- Rh6Ti2B in #225, (111) facet, 18.0 Å film: r2SCAN+rVV10 density of states within about 0.2 eV of the Fermi level 0.711 states/eV per atom
- AuV5 in #65, (100) facet, 4.4 Å film: WC density of states within about 0.2 eV of the Fermi level 1.283 states/eV per atom
- PtSeTe in #11, (010) facet, 9.8 Å film: LDA (remark: doubtful) density of states within about 0.2 eV of the Fermi level 0.407 states/eV per atom
- CoSc2Si2 in #127, (100) facet, 9.1 Å film: r2SCAN+rVV10 density of states within about 0.2 eV of the Fermi level 0.713 states/eV per atom